{"compound": "Pt₈Zn", "space_group": "I4/mmm, #139", "method": "r2SCAN", "Pt 5d PDOS at EF (states/eV/Pt atom)": 0.89, "Zn 3d PDOS at EF (states/eV/Zn atom)": 0.008}